r2SCAN predicts that LaYSi2O7 [C2] (remark: doubtful: the cell and its end members may not have kept one structure) has a ΔE_mix vs. C2/m Y2Si2O7 and C2/m La2Si2O7 of -3.424 meV per atom.